Computed values

isolated neutral H–Sc atom pair, state: lowest found, energy reference: free atoms | scalar-relativistic r2SCAN (remark: not checked against measurements) | interaction energy (1.2 Å apart) 0.755 eV | interaction energy (1.3 Å apart) -0.476 eV | interaction energy (1.4 Å apart) -1.330 eV
an isolated pair of neutral Cd and Tl atoms, lowest electronic state found, relative to the separate atoms | scalar-relativistic r2SCAN (remark: not checked against measurements) | interaction energy (0.9 Å apart) 517.7 eV | interaction energy (1 Å apart) 331.2 eV | interaction energy (1.1 Å apart) 216.0 eV
isolated neutral Mo–Sn atom pair, state: lowest found, energy reference: free atoms | scalar-relativistic PBE0 (remark: not checked against measurements) | interaction energy (1.4 Å apart) 47.42 eV | interaction energy (1.5 Å apart) 31.75 eV | interaction energy (1.6 Å apart) 20.42 eV | interaction energy (1.8 Å apart) 7.741 eV | interaction energy (2 Å apart) 2.133 eV | interaction energy (2.2 Å apart) -0.176 eV
isolated neutral Mg–Re atom pair, state: lowest found, energy reference: free atoms | scalar-relativistic PBE0 (remark: not checked against measurements) | interaction energy (0.25 Å apart) 8531.6 eV | interaction energy (0.3 Å apart) 5421.7 eV | interaction energy (0.35 Å apart) 3620.8 eV | interaction energy (0.4 Å apart) 2519.7 eV | interaction energy (0.45 Å apart) 1802.2 eV | interaction energy (0.5 Å apart) 1307.6 eV
an isolated pair of neutral Rb and Rh atoms, lowest electronic state found, relative to the separate atoms | scalar-relativistic CCSD(T) (remark: not checked against measurements) | interaction energy (1.6 Å apart) 9.871 eV | interaction energy (1.8 Å apart) 2.611 eV | interaction energy (2 Å apart) 0.057 eV
isolated neutral Zn–La atom pair, state: lowest found, energy reference: free atoms | scalar-relativistic MP2 (remark: not checked against measurements; less sure, as one determinant describes the pair poorly) | interaction energy (2 Å apart) 3.717 eV | interaction energy (2.2 Å apart) 1.598 eV
isolated neutral Na–Ba atom pair, state: lowest found, energy reference: free atoms | scalar-relativistic Hartree-Fock (remark: not checked against measurements) | interaction energy (3 Å apart) 0.802 eV | interaction energy (3.25 Å apart) 0.436 eV | interaction energy (3.5 Å apart) 0.168 eV
isolated neutral Cr–Ru atom pair, state: lowest found, energy reference: free atoms | scalar-relativistic LDA (remark: not checked against measurements) | interaction energy (0.6 Å apart) 963.6 eV | interaction energy (0.7 Å apart) 523.9 eV | interaction energy (0.8 Å apart) 289.8 eV | interaction energy (0.9 Å apart) 165.2 eV | interaction energy (1 Å apart) 95.24 eV | interaction energy (1.1 Å apart) 53.92 eV
isolated neutral Be–Xe atom pair, state: lowest found, energy reference: free atoms | scalar-relativistic r2SCAN (remark: not checked against measurements) | interaction energy (1.5 Å apart) 10.95 eV | interaction energy (1.6 Å apart) 7.930 eV | interaction energy (1.8 Å apart) 4.362 eV | interaction energy (2 Å apart) 2.556 eV | interaction energy (2.2 Å apart) 1.564 eV | interaction energy (2.4 Å apart) 0.975 eV
isolated neutral Te–Hg atom pair, state: lowest found, energy reference: free atoms | scalar-relativistic LDA (remark: not checked against measurements) | interaction energy (0.4 Å apart) 8882.8 eV | interaction energy (0.45 Å apart) 6216.0 eV | interaction energy (0.5 Å apart) 4506.6 eV | interaction energy (0.6 Å apart) 2531.7 eV | interaction energy (0.7 Å apart) 1466.8 eV | interaction energy (0.8 Å apart) 881.4 eV
isolated neutral S–Cd atom pair, state: lowest found, energy reference: free atoms | scalar-relativistic r2SCAN (remark: not checked against measurements) | interaction energy (2 Å apart) -0.684 eV | interaction energy (2.2 Å apart) -1.218 eV
isolated neutral Cu–Cu atom pair, state: lowest found, energy reference: free atoms | scalar-relativistic r2SCAN (remark: not checked against measurements) | interaction energy (0.25 Å apart) 8795.7 eV | interaction energy (0.3 Å apart) 5707.0 eV | interaction energy (0.35 Å apart) 3906.7 eV | interaction energy (0.4 Å apart) 2627.0 eV | interaction energy (0.45 Å apart) 1800.8 eV | interaction energy (0.5 Å apart) 1269.7 eV